When La$_4$PtPTe$_2$ (P2/m) is calculated with r2SCAN+rVV10, the reflectance at 450 nm is 32 %, the reflectance at 550 nm is 28 %, the reflectance at 633 nm is 24 % and the reflectance at 650 nm is 24 %.